Simulation summary

Task: estimate the r2SCAN result for AuAg2RbS2 in No. 12 (-0.8% (010) biaxial strain).
Answer: static εr 8

Task: estimate the PBEsol result for NaYSSe in No. 65.
Answer: static εr 28

Q: What does PBEsol give for ZnCdMg2Se4 in No. 156 (remark: doubtful)?
A: The static εr is 9.

Task: estimate the PBEsol result for KClF6 in No. 148.
Answer: static εr 13

Task: estimate the r2SCAN+D3(BJ)-ATM result for Ir2P2TeS in P21.
Answer: static εr 18

Task: estimate the PBEsol result for TaLi3Se2Te2 in No. 35 (-0.75% [010] uniaxial strain).
Answer: static εr 5

Task: estimate the PBEsol result for LiAg2SbS4 in I-4 (remark: doubtful).
Answer: static εr 11

Q: What does r2SCAN give for PbIn2CaBr6 in No. 146?
A: The static εr is 18.

Q: What does r2SCAN give for NaLiTiF6 in P312?
A: The static εr is 10.

Task: estimate the r2SCAN result for Cs2SCl4IBr in No. 107.
Answer: static εr 9

Task: estimate the PBEsol result for Au2Ag2CsRbP2 in No. 5 (remark: doubtful).
Answer: static εr 15

Q: What does r2SCAN give for SnRaLiNaSe4 in No. 82 (+3.6% axial strain along [001] at fixed cross-section)?
A: The static εr is 10.